Computed values

compound	symmetry	case	functional	result
Ga4Al2BSb7	No. 160	-	DFT (r2SCAN)	density of states within about 0.4 eV of the Fermi level 0.049 states/eV per atom
Zr6Ta3Ir2Rh	No. 65	+1.5% biaxial strain in the (100) plane	DFT (r2SCAN)	density of states within about 0.4 eV of the Fermi level 0.832 states/eV per atom; energy relative to the unstrained cell 6.028 meV/atom; mean in-plane stress, positive in tension 3.341 GPa
ZrTaSi	P4/nmm	-	hybrid DFT (HSE06)	density of states within about 0.4 eV of the Fermi level 0.349 states/eV per atom; highest zone-centre vibration of the computed cell 361.1 cm⁻¹
ordered Ta0.25Nb0.75VAl	No. 25	+0.5% biaxial strain in the (001) plane	r2SCAN+SOC	density of states within about 0.4 eV of the Fermi level 0.816 states/eV per atom; energy relative to the unstrained cell 0.689 meV/atom; mean in-plane stress, positive in tension 1.521 GPa
LiCa4P3N6	Im-3m	on the lattice of LiCa4B3N6	SCAN	density of states within about 0.4 eV of the Fermi level 0.362 states/eV per atom
Mn2Rh2BiSb	No. 115	-	AM05	density of states within about 0.4 eV of the Fermi level 0.700 states/eV per atom; spin polarisation near the Fermi level 6.33 %; largest spin moment on one atom 3.702 μB
ordered Ta0.5Nb0.5Pd5	No. 12	-	DFT-LDA	density of states within about 0.4 eV of the Fermi level 0.563 states/eV per atom
Ti2V3Fe	No. 166	-	AM05	density of states within about 0.4 eV of the Fermi level 1.079 states/eV per atom
Sr2P	R-3m	-	vdW-DF2	density of states within about 0.4 eV of the Fermi level 0.560 states/eV per atom
LaYSc2Sb2	No. 74	-	hybrid DFT (HSE06)	density of states within about 0.4 eV of the Fermi level 0.662 states/eV per atom; shear modulus (Hill average) 43.53 GPa; Young's modulus (Hill average) 108.5 GPa; highest zone-centre vibration of the computed cell 255.6 cm⁻¹; energy of mixing from YScSb and LaScSb in the P4/nmm structure 16.76 meV/atom; Poisson's ratio (Hill average) 0.246
AuCu	Pmma	-	DFT (PBEsol)	density of states within about 0.4 eV of the Fermi level 0.318 states/eV per atom; Drude plasma energy (mean over directions) 8.430 eV; resistivity times mean free path, ρλ (mean over directions) 7.847 10⁻¹⁶ Ω m²
Pd2Si	No. 139	-	hybrid DFT (HSE06)	density of states within about 0.4 eV of the Fermi level 0.377 states/eV per atom; highest zone-centre vibration of the computed cell 347.7 cm⁻¹
ZrPtSTeSe2	Cm	-	DFT (PBEsol)	density of states within about 0.4 eV of the Fermi level 0.208 states/eV per atom
In3N2P	P3m1	+3% uniaxial strain along [11-20]	r2SCAN+D4	density of states within about 0.4 eV of the Fermi level 0.063 states/eV per atom; energy relative to the unstrained cell 5.557 meV/atom; uniaxial stress, positive in tension 3.284 GPa
AlB2-type MgB2	No. 191	-	rSCAN	density of states within about 0.4 eV of the Fermi level 0.215 states/eV per atom
Ba2CoO3	No. 71	-	DFT (PBEsol)	density of states within about 0.4 eV of the Fermi level 0.570 states/eV per atom; spin polarisation near the Fermi level -79.58 %; highest zone-centre vibration of the computed cell 468.0 cm⁻¹; largest spin moment on one atom 1.299 μB